At the r2SCAN+rVV10 level, InSnSb in P63mc, hexagonal shows a Vzz at the Sb nucleus of 1.13 ×10²¹ V/m², an EFG asymmetry parameter η at the Sb site of 0.00, a modulus of the antimony nuclear quadrupole coupling e²Qq/h of 14.9 MHz and a Sb NQR frequency ν_NQR (highest line) of 4.47 MHz. At the r2SCAN level, LaPtZn in P-6m2, hexagonal shows a modulus of the zinc nuclear quadrupole coupling e²Qq/h of 28.5 MHz and a Zn NQR frequency ν_NQR (highest line) of 8.56 MHz. At the r2SCAN level, InGa2N3 in Cc, monoclinic shows a G-modulus of 88.1 GPa, a modulus of elasticity of 226 GPa, a Poisson's ratio of 0.28, a mass per unit volume of 6.49 g/cm3, an incompressibility K of 174 GPa and a universal anisotropic index of 1.1. At the r2SCAN level, Y2Ni2Pt5Zn in P4/mbm, tetragonal shows a density of states at the Fermi level of 0.56 per eV per atom. At the r2SCAN level, Mg6PtAg2 in P-3m1, trigonal shows an ε′(633 nm) of -24 and an imaginary dielectric function ε2(633 nm) of 18. At the r2SCAN level, Fe2AsP in Pmc21 shows a bulk elastic modulus of 120 GPa. According to r2SCAN, Y2Fe2Rh3B4 in Fmmm has a heat of formation of -0.6 eV per atom. According to r2SCAN, Er5O4(SeO3)2Cl3 in C2/m, monoclinic (remark: 4f levels left out) has a convex hull distance ΔE_hull of 9 meV per atom and a mass per unit volume of 6.70 g/cm3. At the r2SCAN level, antimony-121 Mössbauer spectra of LaIr2SnSb in P4/nmm, tetragonal shows a chemical isomer shift of antimony with respect to InSb of 2.62 mm/s, a Mössbauer quadrupole coupling of antimony of 2.80 mm/s, a Vzz at the Sb nucleus of -6.39 ×10²¹ V/m² and an EFG asymmetry parameter η at the Sb site of 0.00. At the r2SCAN level, FePd14Zn in Amm2, orthorhombic shows a volume per atom of 15 Å³ per atom. At the r2SCAN level, Ca6InAl2 in Immm, orthorhombic shows a plasma energy ħω_p of 2.27 eV, a √⟨v_F²⟩ of 3.20 ×10⁵ m/s, an electrical resistivity times electron MFP of 34.2 ×10⁻¹⁶ Ω m², a smallest principal plasma frequency of 1.42 eV, a highest plasma frequency ωp in any direction of 2.60 eV and a figure of merit ρλ along the optimal transport axis of 24.7 ×10⁻¹⁶ Ω m². According to r2SCAN, K2Co3Se4 in Fmmm, orthorhombic has a heat of formation of -0.7 eV per atom.